Relaxed structures from a DFT study of an N vacancy near the interface of SiO2 on the polar faces of Al0.25Ga0.75N

They can include metastable forms and reference structures, such as a clean host or a free molecule. Learned potentials proposed many of the starting structures, and made any amorphous part.

A periodic cell (Al20Ga59H6N74O73Si33, charge +2, net moment 1 μB), relaxed in HSE06:
265
Lattice="11.4786 0 0 -0.4415 11.4701 0 0.8757 -0.6175 24.9292" pbc="T T T"
N 8.62 7.203 0.512
N 4.661 11.028 0.519
N 5.518 7.877 0.618
N 9.44 4.144 0.695
N 6.266 4.942 0.728
N 0.242 6.492 0.73
N 7.257 1.892 0.845
N 1.079 3.392 0.846
N 3.289 5.801 0.826
Ga 4.116 9.232 0.823
N 1.938 0.373 0.912
N 10.441 1.115 0.941
N 10.898 9.572 0.932
N 7.838 10.307 0.871
N 4.176 2.698 0.981
Ga 6.821 0.062 1.336
Ga 3.795 0.829 1.341
Ga 11.198 4.715 1.347
Ga 8.096 5.416 1.269
Ga 10.385 7.737 1.328
Ga 7.29 8.502 1.325
Ga 9.066 2.37 1.413
Al 5.045 6.195 1.422
Al 0.652 1.647 1.487
Ga 5.957 3.184 1.482
Ga 2.82 3.981 1.454
Al 9.558 10.843 1.47
Ga 1.921 7.039 1.568
Al 1.143 10.091 1.568
N 2.571 8.874 1.77
N 8.047 5.456 3.246
N 6.777 0.092 3.288
N 3.742 0.832 3.311
N 0.645 1.676 3.345
N 8.99 2.399 3.349
N 11.167 4.689 3.292
N 5.015 6.24 3.317
N 10.292 7.734 3.284
N 7.182 8.486 3.269
N 9.42 10.812 3.337
N 5.934 3.214 3.396
N 2.835 3.996 3.381
N 0.963 10.097 3.433
N 1.911 6.905 3.491
Al 2.22 8.749 3.806
Ga 8.55 7.21 3.948
Ga 1.942 0.388 3.995
Ga 10.344 1.133 3.967
Ga 7.238 1.89 3.988
Ga 4.147 2.667 3.976
Ga 1.039 3.458 3.987
Ga 9.405 4.196 3.95
Al 6.35 4.958 3.96
Al 3.269 5.723 4.018
Ga 0.11 6.439 4.01
Al 5.596 7.873 4.024
Ga 10.706 9.531 3.995
Ga 7.662 10.296 3.958
Ga 4.628 11.131 4.035
N 6.34 4.978 5.84
N 5.44 8.023 5.848
N 2.425 8.761 5.77
N 1.951 0.383 5.906
N 10.33 1.125 5.893
N 7.201 1.845 5.914
N 4.131 2.659 5.904
N 1.002 3.464 5.91
N 9.449 4.221 5.89
N 3.264 5.747 5.887
N 0.163 6.454 5.941
N 8.523 7.253 5.885
N 10.754 9.519 5.909
N 7.626 10.321 5.902
N 4.615 11.031 5.942
Al 1.938 6.994 6.438
Al 6.791 0.104 6.547
Ga 0.615 1.65 6.542
Ga 8.992 2.408 6.499
Ga 5.91 3.192 6.535
Ga 2.786 3.957 6.518
Al 11.184 4.697 6.525
Al 4.139 9.262 6.474
Ga 1.065 10.049 6.485
Ga 9.432 10.806 6.521
Ga 3.702 0.872 6.555
Ga 8.091 5.466 6.568
Ga 5.026 6.228 6.587
Ga 10.297 7.752 6.551
Ga 7.206 8.527 6.576
N 1.935 6.977 8.336
N 6.77 0.122 8.421
N 8.981 2.398 8.407
N 2.812 3.927 8.437
N 11.185 4.671 8.393
N 4.184 9.243 8.378
N 1.074 10.107 8.443
N 9.44 10.787 8.437
N 3.681 0.903 8.483
N 0.649 1.594 8.468
N 5.871 3.242 8.474
N 8.04 5.454 8.506
N 5.07 6.255 8.544
N 10.276 7.782 8.473
N 7.144 8.496 8.51
Ga 2.384 8.771 8.944
Ga 10.31 1.119 9.034
Al 4.122 2.694 8.994
Ga 0.129 6.474 8.986
Al 1.958 0.38 9.096
Ga 7.216 1.925 9.071
Ga 1.035 3.402 9.104
Ga 9.419 4.175 9.075
Ga 3.273 5.702 9.073
Ga 10.786 9.555 9.131
Ga 7.668 10.299 9.064
Ga 4.566 11.05 9.066
Al 6.327 4.963 9.193
Ga 8.52 7.246 9.167
Al 5.425 8.023 9.194
N 4.086 2.747 10.817
N 10.3 1.133 10.925
N 0.162 6.5 10.903
N 2.363 8.698 10.861
N 1.994 0.401 11.037
N 7.257 1.931 11.006
N 0.992 3.324 11.039
N 9.432 4.12 10.976
N 3.204 5.743 11.044
N 7.701 10.307 10.965
N 4.531 11.036 11.04
N 6.311 4.951 11.144
N 8.537 7.252 11.092
N 10.835 9.597 11.118
Al 1.878 6.972 11.222
N 5.345 8.094 11.168
Ga 6.793 0.128 11.549
Ga 3.805 1.017 11.531
Al 0.55 1.549 11.607
Al 9.023 2.384 11.601
Ga 5.823 3.1 11.615
Ga 11.196 4.69 11.579
Ga 1.187 10.058 11.617
Ga 9.44 10.847 11.605
Ga 2.751 3.914 11.693
Ga 8.158 5.421 11.716
Ga 7.22 8.552 11.718
Al 3.942 9.344 11.672
Ga 4.966 6.239 11.849
Ga 10.338 7.753 11.784
O 5.085 2.009 13.046
O 2.654 9.71 13.101
O 11.704 0.947 13.213
H 2.819 3.839 13.214
O 6.918 -0.075 13.311
O 9.308 2.145 13.287
O 11.359 5.193 13.304
H 10.547 7.874 13.302
O 8.671 5.264 13.428
O 7.537 8.918 13.476
O 4.932 6.131 13.676
O 9.07 11.054 13.748
Si 10.291 1.094 13.994
Si 7.49 10.411 14.051
Si 10.059 5.266 14.239
Si 5.195 2.314 14.653
Si 2.943 9.314 14.7
O 6.348 3.467 14.812
O 3.235 7.742 14.777
O 4.307 10.126 14.912
Si 4.109 6.392 15.037
O 3.705 2.72 15.126
O 10.041 6.578 15.223
O 10.151 4.024 15.259
O 2.983 5.24 15.289
O 10.62 1.476 15.525
O 5.637 1.066 15.552
O 6.882 10.465 15.556
O 1.144 3.25 15.711
O 1.734 9.636 15.724
Si 2.68 3.746 15.832
Si 5.351 10.963 15.814
O 7.707 5.592 15.95
Si 11.06 2.971 16.039
Si 7.095 4.078 16.123
Si 8.883 6.683 16.325
O 5.015 6.566 16.412
O 8.511 8.265 16.542
O 10.725 9.743 16.555
O 8.124 3.016 16.779
Si 0.772 9.425 17.023
O 5.914 4.255 17.223
Si 9.324 9.431 17.326
O 4.868 10.661 17.314
O 3.011 3.727 17.396
O 10.621 3.082 17.605
O 0.816 7.908 17.65
O 8.453 10.762 17.648
Si 5.549 5.742 17.738
O 9.408 6.217 17.788
Si 9.07 2.978 18.105
O 1.241 10.496 18.17
O 6.868 6.258 18.595
Si 3.041 4.611 18.72
Si 5.304 -0.272 18.819
O 1.725 5.559 18.777
O 4.332 5.593 18.791
O 9.787 8.951 18.813
O 8.918 1.601 18.917
Si 8.379 0.095 18.973
O 4.376 1.046 19.01
Si 8.398 5.774 18.968
Si 1.265 7.091 18.988
O 8.574 4.168 19.104
O 6.8 0.147 19.177
O 2.569 7.914 19.475
Si 1.516 -0.392 19.681
O 4.379 9.924 19.711
O 1.969 1.14 19.881
O 3.163 3.471 19.859
Si 3.408 1.884 20.013
O 11.586 6.994 20.148
Si 9.825 9.861 20.153
O 11.034 10.92 20.165
O 8.928 6.461 20.343
Si 3.152 9.115 20.349
O 8.497 10.754 20.271
O 1.979 10.174 20.686
Si 10.229 7.167 20.994
O 9.975 8.738 21.294
O 4.11 1.808 21.469
O 3.565 8.425 21.762
O 5.985 0.05 22.202
Si 5.137 1.35 22.589
O 10.289 6.537 22.552
O 1.357 7.385 23.041
Si 2.734 8.182 23.1
O 5.974 2.615 23.237
O 5.972 8.457 23.177
O 8.852 3.92 23.33
O 11.542 4.27 23.345
O 2.82 4.878 23.339
O 1.652 0.471 23.402
O 10.391 1.853 23.408
O 5.477 5.672 23.43
O 7.72 6.153 23.358
Ga 6.059 10.312 23.415
O 8.667 8.309 23.589
O 7.792 10.823 23.559
Ga 7.094 4.01 23.715
Ga 1.153 5.658 23.657
Si 9.197 6.797 23.696
O 10.399 10.25 23.695
O 4.182 0.694 23.793
Si 10.291 3.393 23.808
Si 6.403 7.053 23.769
O 2.636 9.63 23.85
Ga 11.407 0.486 23.894
Si 8.915 9.824 24.041
Si 2.888 -0.228 24.085
Si 3.974 5.635 24.078
O 3.688 7.279 24.139
H 8.151 1.253 24.752
H 1.991 2.778 24.753
H 11.768 9.024 24.84
H 5.105 2.146 24.896

A periodic cell (Al20Ga59H6N74O73Si33, charge +1), relaxed in HSE06:
265
Lattice="11.4786 0 0 -0.4415 11.4701 0 0.8757 -0.6175 24.9292" pbc="T T T"
N 8.615 7.209 0.519
N 4.664 11.03 0.547
N 5.509 7.884 0.637
N 9.432 4.147 0.698
N 6.256 4.946 0.742
N 0.23 6.483 0.731
N 3.284 5.79 0.828
N 1.932 0.364 0.912
N 10.437 1.119 0.949
N 7.254 1.897 0.857
N 1.077 3.388 0.855
N 10.879 9.574 0.931
N 7.834 10.317 0.876
N 4.173 2.687 0.993
Ga 4.146 9.255 0.97
Ga 8.088 5.421 1.279
Ga 10.38 7.736 1.336
Ga 7.289 8.51 1.346
Ga 6.821 0.071 1.374
Ga 3.79 0.82 1.379
Ga 9.059 2.375 1.427
Ga 11.193 4.711 1.356
Al 5.035 6.201 1.443
Al 0.653 1.642 1.495
Ga 5.951 3.186 1.498
Ga 2.821 3.974 1.469
Al 9.551 10.846 1.481
Ga 1.912 7.03 1.564
Al 1.126 10.082 1.565
N 2.514 8.852 1.706
N 6.77 0.091 3.311
N 3.764 0.798 3.332
N 11.171 4.694 3.3
N 8.046 5.46 3.252
N 5.01 6.272 3.328
N 10.293 7.733 3.29
N 7.183 8.49 3.28
N 9.434 10.811 3.345
N 0.651 1.674 3.351
N 8.986 2.4 3.36
N 5.934 3.227 3.408
N 2.845 3.986 3.394
N 0.989 10.091 3.436
N 1.929 6.916 3.492
Al 2.314 8.775 3.782
Ga 8.533 7.222 3.949
Ga 1.962 0.383 3.993
Ga 10.346 1.135 3.969
Ga 7.216 1.872 3.992
Ga 4.16 2.627 3.979
Ga 1.046 3.458 3.988
Ga 9.401 4.199 3.953
Al 6.338 4.989 3.963
Al 3.279 5.725 4.019
Ga 0.126 6.452 4.008
Al 5.488 8.015 3.987
Ga 10.729 9.527 3.993
Ga 7.663 10.301 3.955
Ga 4.594 10.875 3.97
N 6.341 4.978 5.845
N 2.421 8.752 5.794
N 1.953 0.379 5.909
N 10.332 1.124 5.897
N 7.202 1.846 5.922
N 4.133 2.654 5.911
N 1.003 3.462 5.913
N 9.45 4.22 5.895
N 3.265 5.744 5.893
N 0.166 6.451 5.945
N 8.526 7.251 5.889
N 5.441 8.022 5.855
N 10.756 9.517 5.911
N 7.629 10.319 5.905
N 4.615 11.019 5.941
Al 1.941 6.996 6.436
Al 6.773 0.097 6.525
Ga 3.723 0.851 6.532
Ga 0.62 1.645 6.534
Ga 8.989 2.405 6.493
Ga 5.91 3.192 6.527
Ga 2.793 3.952 6.51
Al 11.185 4.695 6.519
Ga 10.297 7.75 6.542
Al 4.141 9.262 6.474
Ga 1.073 10.039 6.474
Ga 9.43 10.803 6.513
Ga 8.091 5.466 6.562
Ga 5.032 6.241 6.571
Ga 7.196 8.522 6.562
N 1.935 6.969 8.344
N 6.77 0.119 8.415
N 8.981 2.397 8.407
N 2.812 3.922 8.435
N 11.185 4.667 8.392
N 4.184 9.236 8.388
N 1.071 10.102 8.443
N 9.44 10.785 8.436
N 3.681 0.896 8.478
N 0.648 1.592 8.465
N 5.871 3.239 8.474
N 8.04 5.45 8.507
N 5.072 6.251 8.543
N 10.276 7.777 8.47
N 7.145 8.492 8.509
Ga 2.385 8.768 8.933
Ga 10.31 1.117 9.023
Al 4.122 2.686 8.981
Ga 0.127 6.469 8.977
Ga 7.664 10.296 9.049
Ga 4.568 11.044 9.049
Al 1.957 0.375 9.076
Ga 7.214 1.919 9.058
Ga 1.036 3.398 9.095
Ga 9.418 4.172 9.069
Ga 3.279 5.695 9.062
Ga 10.786 9.551 9.115
Al 6.326 4.96 9.185
Ga 8.518 7.244 9.158
Al 5.426 8.018 9.186
N 4.086 2.739 10.811
N 10.298 1.13 10.919
N 0.161 6.495 10.899
N 2.361 8.694 10.857
N 1.986 0.393 11.025
N 7.258 1.927 10.998
N 0.992 3.321 11.035
N 9.432 4.117 10.975
N 3.207 5.736 11.042
N 7.697 10.303 10.957
N 4.53 11.03 11.035
N 6.311 4.947 11.141
N 8.537 7.248 11.088
N 10.831 9.591 11.11
Al 1.88 6.965 11.198
N 5.346 8.089 11.168
Ga 6.79 0.126 11.539
Ga 3.792 1.003 11.493
Al 0.548 1.547 11.596
Al 9.02 2.38 11.592
Ga 5.824 3.096 11.605
Ga 11.197 4.687 11.571
Ga 1.182 10.05 11.596
Ga 9.437 10.842 11.58
Ga 2.753 3.908 11.686
Ga 8.157 5.418 11.71
Ga 7.219 8.549 11.71
Al 3.941 9.337 11.662
Ga 4.966 6.234 11.841
Ga 10.337 7.749 11.774
O 5.103 2.032 13.051
O 2.659 9.702 13.099
O 11.706 0.957 13.209
H 2.818 3.831 13.208
O 6.918 -0.075 13.304
O 9.306 2.148 13.282
O 11.357 5.184 13.301
H 10.547 7.869 13.292
O 8.668 5.267 13.428
O 7.538 8.92 13.471
O 4.934 6.132 13.675
O 9.071 11.057 13.751
Si 10.29 1.096 13.985
Si 7.492 10.413 14.042
Si 10.057 5.268 14.234
Si 5.207 2.326 14.651
Si 2.948 9.318 14.695
O 6.356 3.481 14.823
O 3.25 7.749 14.793
O 4.303 10.143 14.915
Si 4.117 6.394 15.037
O 3.717 2.726 15.135
O 10.043 6.581 15.22
O 10.152 4.032 15.264
O 2.987 5.246 15.291
O 10.621 1.481 15.517
O 6.884 10.467 15.55
O 5.652 1.078 15.552
O 1.149 3.253 15.708
O 1.734 9.634 15.719
Si 2.685 3.75 15.831
Si 5.358 10.973 15.809
Si 11.064 2.974 16.033
O 7.712 5.599 15.958
Si 7.102 4.084 16.133
Si 8.89 6.689 16.325
O 5.025 6.561 16.414
O 8.514 8.27 16.541
O 10.727 9.749 16.552
O 8.133 3.021 16.783
Si 0.773 9.427 17.019
O 5.926 4.256 17.238
Si 9.326 9.438 17.325
O 4.881 10.669 17.311
O 3.009 3.736 17.397
O 10.63 3.081 17.602
O 0.81 7.91 17.648
O 8.453 10.77 17.646
Si 5.556 5.745 17.744
O 9.416 6.225 17.788
Si 9.081 2.982 18.107
O 1.245 10.501 18.16
O 6.875 6.263 18.598
Si 3.045 4.616 18.724
Si 5.309 -0.268 18.818
O 1.729 5.564 18.781
O 4.335 5.599 18.792
O 9.788 8.958 18.81
O 8.924 1.606 18.919
Si 8.383 0.099 18.976
O 4.382 1.051 19.002
Si 8.408 5.783 18.971
Si 1.262 7.096 18.99
O 8.588 4.176 19.103
O 6.804 0.152 19.179
O 2.567 7.926 19.462
Si 1.521 -0.385 19.672
O 4.38 9.925 19.703
O 1.975 1.148 19.868
O 3.174 3.474 19.859
Si 3.417 1.884 20.014
O 11.585 6.995 20.148
O 11.037 10.931 20.149
Si 9.832 9.867 20.153
O 8.932 6.473 20.341
Si 3.154 9.119 20.348
O 8.503 10.759 20.27
O 1.982 10.182 20.676
Si 10.232 7.171 21.007
O 9.99 8.746 21.291
O 4.12 1.797 21.464
O 3.559 8.419 21.75
O 5.969 0.026 22.223
Si 5.135 1.338 22.601
O 10.273 6.544 22.557
O 1.354 7.37 23.026
Si 2.735 8.167 23.097
O 5.971 2.606 23.237
O 5.978 8.448 23.161
O 8.828 3.913 23.336
O 11.516 4.284 23.335
O 2.812 4.836 23.349
O 1.647 0.464 23.403
O 10.394 1.863 23.403
O 5.484 5.644 23.443
O 7.711 6.17 23.38
Ga 6.042 10.293 23.454
O 8.679 8.327 23.587
O 7.773 10.827 23.565
Ga 7.072 4.016 23.735
Ga 1.154 5.648 23.667
Si 9.187 6.813 23.709
O 10.383 10.272 23.683
O 4.168 0.698 23.796
Si 10.275 3.4 23.813
Si 6.38 7.055 23.791
O 2.63 9.625 23.825
Ga 11.405 0.498 23.907
Si 8.905 9.841 24.05
Si 2.883 -0.238 24.088
Si 3.968 5.608 24.077
O 3.685 7.239 24.095
H 8.141 1.25 24.765
H 1.996 2.778 24.762
H 11.749 9.028 24.84
H 5.097 2.125 24.908

A periodic cell (Al20Ga59H6N74O73Si33, net moment 1 μB), relaxed in HSE06:
265
Lattice="11.4786 0 0 -0.4415 11.4701 0 0.8757 -0.6175 24.9292" pbc="T T T"
N 8.633 7.186 0.508
N 5.565 7.818 0.606
N 4.657 10.986 0.626
N 9.441 4.135 0.7
N 6.269 4.91 0.739
N 0.25 6.48 0.74
N 3.291 5.774 0.833
N 1.923 0.362 0.918
N 7.259 1.878 0.874
N 1.078 3.381 0.862
N 10.878 9.57 0.93
N 7.833 10.303 0.89
N 10.434 1.111 0.956
N 4.17 2.676 1
Ga 8.091 5.41 1.271
Ga 10.389 7.729 1.328
Ga 7.288 8.484 1.339
Ga 6.806 0.053 1.4
Ga 3.791 0.8 1.383
Ga 9.056 2.366 1.431
Ga 11.201 4.712 1.358
Al 5.052 6.181 1.425
Al 0.65 1.637 1.5
Ga 5.952 3.165 1.501
Ga 2.824 3.971 1.472
Ga 4.351 9.22 1.479
Al 9.545 10.836 1.485
Ga 1.943 7.055 1.565
Al 1.137 10.074 1.562
N 2.515 8.864 1.728
N 8.051 5.453 3.248
N 6.73 0.079 3.344
N 3.728 0.854 3.34
N 11.168 4.699 3.304
N 5.019 6.236 3.316
N 10.306 7.729 3.288
N 7.237 8.475 3.283
N 0.632 1.686 3.358
N 8.974 2.397 3.367
N 5.931 3.221 3.415
N 2.832 4.001 3.4
N 0.951 10.118 3.437
N 9.414 10.818 3.351
N 1.941 6.934 3.508
Al 2.303 8.825 3.779
Ga 9.398 4.197 3.946
Ga 8.549 7.213 3.944
Al 5.486 8.031 3.855
Ga 7.642 10.295 3.949
Ga 1.945 0.395 3.992
Ga 10.334 1.135 3.966
Ga 7.201 1.861 3.994
Ga 4.148 2.651 3.977
Ga 1.041 3.465 3.985
Al 6.34 4.984 3.953
Al 3.282 5.737 4.01
Ga 0.141 6.46 4.001
Ga 10.71 9.531 3.985
Ga 4.502 10.905 4.003
N 6.337 4.985 5.842
N 5.419 8.047 5.775
N 2.389 8.757 5.82
N 1.939 0.389 5.917
N 10.32 1.129 5.9
N 7.194 1.858 5.93
N 4.123 2.669 5.918
N 0.996 3.469 5.916
N 9.443 4.223 5.894
N 3.257 5.753 5.892
N 0.156 6.454 5.947
N 8.519 7.251 5.89
N 10.738 9.523 5.91
N 7.616 10.327 5.907
N 4.602 11.05 5.98
Al 1.928 7.002 6.429
Al 4.124 9.275 6.437
Al 6.764 0.109 6.523
Ga 3.707 0.87 6.536
Ga 0.607 1.653 6.527
Ga 8.979 2.412 6.487
Ga 5.9 3.204 6.521
Ga 2.785 3.965 6.504
Al 11.176 4.701 6.512
Ga 5.027 6.268 6.53
Ga 10.286 7.753 6.532
Ga 7.17 8.525 6.521
Ga 1.055 10.046 6.465
Ga 9.414 10.806 6.504
Ga 8.084 5.47 6.553
N 1.924 6.969 8.348
N 6.765 0.127 8.417
N 8.972 2.404 8.405
N 2.803 3.929 8.434
N 11.174 4.671 8.389
N 4.177 9.237 8.369
N 1.055 10.109 8.442
N 9.428 10.791 8.433
N 3.666 0.907 8.489
N 0.634 1.602 8.464
N 5.861 3.247 8.475
N 8.032 5.454 8.503
N 5.066 6.262 8.52
N 10.264 7.781 8.465
N 7.13 8.496 8.486
Ga 2.377 8.776 8.906
Ga 10.297 1.123 9.013
Al 4.113 2.696 8.977
Ga 3.277 5.702 9.044
Ga 0.114 6.473 8.965
Ga 7.651 10.296 9.031
Ga 4.559 11.045 9.024
Al 1.939 0.38 9.061
Ga 7.205 1.927 9.05
Ga 1.028 3.406 9.086
Ga 9.408 4.178 9.062
Ga 8.503 7.251 9.139
Ga 10.772 9.554 9.099
Al 6.316 4.97 9.17
Al 5.416 8.024 9.166
N 4.077 2.743 10.812
N 2.354 8.702 10.838
N 10.288 1.136 10.914
N 0.15 6.5 10.891
N 7.685 10.306 10.945
N 1.966 0.394 11.014
N 7.25 1.933 10.993
N 0.986 3.326 11.03
N 9.424 4.122 10.972
N 3.203 5.741 11.032
N 4.52 11.031 11.021
N 6.302 4.954 11.134
N 8.525 7.253 11.075
N 10.815 9.592 11.099
Al 1.874 6.971 11.161
N 5.337 8.093 11.158
Ga 3.773 0.997 11.445
Ga 6.778 0.131 11.525
Al 0.537 1.554 11.586
Al 9.01 2.386 11.585
Ga 5.818 3.102 11.601
Ga 11.19 4.693 11.561
Ga 1.166 10.048 11.562
Ga 9.424 10.846 11.558
Ga 2.745 3.916 11.68
Ga 8.149 5.424 11.7
Ga 7.209 8.554 11.697
Al 3.932 9.339 11.651
Ga 4.958 6.241 11.831
Ga 10.325 7.751 11.76
O 5.125 2.059 13.057
O 2.676 9.681 13.095
O 11.701 0.973 13.204
H 2.809 3.846 13.205
O 6.911 -0.074 13.292
O 9.296 2.157 13.277
O 11.355 5.187 13.294
H 10.528 7.869 13.279
O 8.667 5.282 13.422
O 7.536 8.925 13.46
O 4.93 6.144 13.67
O 9.066 11.066 13.745
Si 10.284 1.106 13.976
Si 7.491 10.419 14.028
Si 10.057 5.276 14.226
Si 5.221 2.342 14.652
Si 2.957 9.324 14.695
O 6.363 3.501 14.835
O 3.272 7.762 14.828
O 4.296 10.173 14.922
Si 4.128 6.398 15.042
O 3.728 2.735 15.139
O 10.049 6.588 15.215
O 10.158 4.042 15.26
O 2.995 5.253 15.297
O 10.621 1.491 15.508
O 6.889 10.473 15.538
O 5.669 1.094 15.555
O 1.157 3.26 15.708
O 1.731 9.638 15.709
Si 2.694 3.757 15.834
Si 5.367 10.988 15.809
Si 11.069 2.981 16.026
O 7.723 5.604 15.963
Si 7.116 4.09 16.143
Si 8.9 6.696 16.326
O 5.044 6.551 16.415
O 8.522 8.276 16.542
O 10.733 9.752 16.555
O 8.148 3.023 16.783
Si 0.782 9.429 17.018
O 5.947 4.254 17.257
Si 9.332 9.444 17.329
O 4.912 10.673 17.314
O 3.018 3.741 17.401
O 10.642 3.085 17.598
O 0.822 7.912 17.648
O 8.454 10.774 17.648
Si 5.572 5.745 17.753
O 9.431 6.229 17.785
Si 9.094 2.986 18.108
O 1.258 10.508 18.152
O 6.892 6.271 18.598
Si 3.06 4.614 18.734
Si 5.323 -0.27 18.825
O 1.746 5.566 18.787
O 4.35 5.599 18.798
O 9.793 8.964 18.811
O 8.935 1.61 18.918
Si 8.393 0.103 18.985
O 4.393 1.05 18.986
Si 8.425 5.792 18.973
Si 1.277 7.1 18.994
O 8.603 4.183 19.1
O 6.815 0.157 19.196
O 2.582 7.931 19.456
Si 1.537 -0.382 19.668
O 4.386 9.924 19.701
O 1.996 1.149 19.865
O 3.2 3.468 19.863
Si 3.443 1.876 20.021
O 11.596 6.995 20.144
O 11.049 10.94 20.132
Si 9.848 9.871 20.158
O 8.949 6.485 20.335
O 8.521 10.765 20.273
Si 3.165 9.117 20.361
O 1.989 10.181 20.668
Si 10.249 7.173 21.017
O 10.018 8.751 21.29
O 4.163 1.766 21.455
O 3.557 8.413 21.756
O 5.93 -0.06 22.287
Si 5.147 1.291 22.624
O 10.278 6.537 22.551
O 1.359 7.355 23.017
Si 2.746 8.147 23.115
O 5.993 8.399 23.112
O 5.998 2.56 23.235
O 8.833 3.893 23.332
O 11.515 4.291 23.339
O 7.717 6.15 23.344
O 1.635 0.433 23.398
O 10.413 1.862 23.392
O 2.814 4.789 23.362
O 5.491 5.594 23.441
O 8.695 8.315 23.59
Ga 5.983 10.208 23.555
O 7.718 10.792 23.602
Ga 7.072 4.002 23.732
Ga 1.173 5.638 23.681
Si 9.183 6.796 23.705
O 10.346 10.281 23.674
O 4.14 0.711 23.811
Si 10.282 3.394 23.815
Si 6.377 7.028 23.791
O 2.62 9.613 23.824
Ga 11.399 0.488 23.918
Si 2.873 -0.254 24.098
Si 3.972 5.577 24.079
O 3.676 7.192 24.079
Si 8.878 9.831 24.064
H 8.13 1.215 24.782
H 2.001 2.774 24.77
H 11.745 9.024 24.839
H 5.094 2.117 24.916
